G0W0 with the Bethe-Salpeter equation (from r2SCAN) gives CdZr(BO3)2 (R-3) (remark: estimated for the indirect exciton, with the direct one at 5.94 eV) a calculated G0W0+BSE optical gap of 5.41 eV. G0W0 with the Wannier-Mott model (from r2SCAN) predicts that cadmium hydroxide bromide (Cd(OH)Br) (R3m) (remark: with the binding by the Wannier-Mott model) has a calculated G0W0+BSE optical gap of 3.59 eV. G0W0 with the Bethe-Salpeter equation (from r2SCAN) gives La2TiO3S2 (Cm) (remark: estimated for the indirect exciton, with the direct one at 3.16 eV) a calculated G0W0+BSE optical gap of 3.01 eV. G0W0 with the Bethe-Salpeter equation (from r2SCAN) gives cesium diiodobromide (CsI2Br) (R3m) (remark: estimated for the indirect exciton, with the direct one at 2.49 eV) a calculated G0W0+BSE optical gap of 2.14 eV.